First-principles data

compound  space group  system  lab value  functional  remark  surface energy [J m-2]
corundum-type In2O3  R-3c  (0001) surface, 4.9 Å film  -  revPBE  doubtful: it includes the strain energy of another functional's geometry  1.0
TiNbRu2  Fm-3m  (110) surface, 8.7 Å film  -  LDA  doubtful: it includes the strain energy of another functional's geometry  2.7
IrCoSi₂  Pmc2₁  (010) surface plane, 6.2 Å film  -  PBE  -  2.7
Fe₂GaAs  P2₁  (100) surface plane, 4.5 Å film  -  PET-OMat-S (machine-learned potential)  -  0.8
gamma-CuBr  -  (110) surface plane, 7.9 Å film  -  PET-MAD-S 1.6 (machine-learned potential)  doubtful: the cells may differ in a second way, such as a distortion that only some of them made, so their differences needn't come from the stated change  0.1
Mn₃Pt  P6₃/mmc  (0001) surface plane, 4.0 Å film  -  MACE-MPA-0 (machine-learned potential)  -  1.6
Ga₃Sb₂P  Imm2  (010) surface plane, 12.5 Å film  -  PBE+D3(BJ)  -  0.7
CoNiAs₂  Pnnm  (001) surface plane, 3.6 Å film  -  PET-OMat-S (machine-learned potential)  -  0.5
PdNiSi₂  P2₁/m  (010) surface plane, 6.8 Å film  -  MACE-MPA-0 (machine-learned potential)  -  1.6
LaYO3  P3m1  (11-20) surface, 5.7 Å film  -  SevenNet-l3i5+D3(BJ) (machine-learned potential)  -  1.4
fcc Ni  -  (110) surface plane, 4.9 Å film  Ni (Fm-3m): mean surface energy = 1.73 J/m²  PBE  doubtful: it includes the strain energy of another functional's geometry  2.7
In₂AlN₃  Cmc2₁  (100) surface plane, 5.1 Å film  -  PBE  -  1.5
LT-TiPtGe  -  (110) surface plane, 8.4 Å film  -  PET-MAD-S 1.6+D3(BJ) (machine-learned potential)  -  2.4
Hg₂SSe  Pmc2₁  (110) surface plane, 11.0 Å film  -  PBEsol  -  0.2
NbP  I4₁md  (110) surface plane, 5.9 Å film  -  PET-OMAD-S (machine-learned potential)  -  2.4
Ga₃NPAs  P3m1  (11-20) surface plane, 7.5 Å film  -  PBE  -  0.3
Al₂Pd₃  I4/mmm  (110) surface plane, 8.7 Å film  -  PBE  -  1.2
B20 PtAl  P213  (001) surface, 9.8 Å film  -  PBEsol  doubtful: it includes the strain energy of another functional's geometry  1.7
CdHgS₂  R3m  (11-20) surface plane, 8.4 Å film  -  PBE  -  0.2
ScAlN₂  P3m1  (11-20) surface plane, 8.3 Å film  -  PBE  -  1.4
fluorite-type NiSi₂  -  (110) surface plane, 5.7 Å film  -  PBEsol  -  1.5
Sc₃Ga₂N₅  I4/mmm  (110) surface plane, 8.8 Å film  -  PBEsol  -  1.1
CsLiS  P63/mmc  (11-20) surface, 4.3 Å film  -  PBEsol  -  0.3
CoSbS  P2₁3  (001) surface plane, 5.8 Å film  -  PBE  -  0.7